DFT results

Task: estimate the r²SCAN+rVV10 result for a Cl2SeTl4(1 1 1) slab in I-42d.
Answer: surface energy 0.33 J/m²

Task: estimate the r²SCAN+rVV10 result for the (010) surface of WMoTe4 in Pmmn.
Answer: surface energy 0.19 J/m²